Calculated properties

* ThB12H12 (Cc, monoclinic): r2SCAN Th 6d PDOS per atom integrated over occupied states 2.0, occupied Th 6d band centre relative to the VBM -4.41 eV, Th 5f PDOS per atom integrated over occupied states 0.8, occupied Th 5f band centre relative to the VBM -1.41 eV, B 2p PDOS per atom integrated over occupied states 2.3, occupied B 2p band centre relative to the VBM -7.40 eV
* C8H18N8O4S2 (P2_1/c, monoclinic): r2SCAN+rVV10 N 2p PDOS per atom integrated over occupied states 3.8, occupied N 2p band centre relative to the VBM -5.57 eV, S 3p PDOS per atom integrated over occupied states 4.4, occupied S 3p band centre relative to the VBM -1.20 eV
* In2Au (P2_1/m, monoclinic): r2SCAN Au 5d PDOS per atom integrated over occupied states 9.6, gold 5d band centre (filled states only, Fermi level at zero) -5.14 eV, In 5s PDOS per atom integrated over occupied states 1.3, indium 5s band centre (filled states only, Fermi level at zero) -5.11 eV, In 5p PDOS per atom integrated over occupied states 1.9, indium 5p band centre (filled states only, Fermi level at zero) -3.88 eV
* FeSrGe2 (P2_1/m, monoclinic): r2SCAN Fe 3d PDOS per atom integrated over occupied states 6.7, iron 3d band centre (filled states only, Fermi level at zero) -2.63 eV, Ge 4s PDOS per atom integrated over occupied states 1.5, germanium 4s band centre (filled states only, Fermi level at zero) -8.64 eV, Ge 4p PDOS per atom integrated over occupied states 3.3, germanium 4p band centre (filled states only, Fermi level at zero) -2.74 eV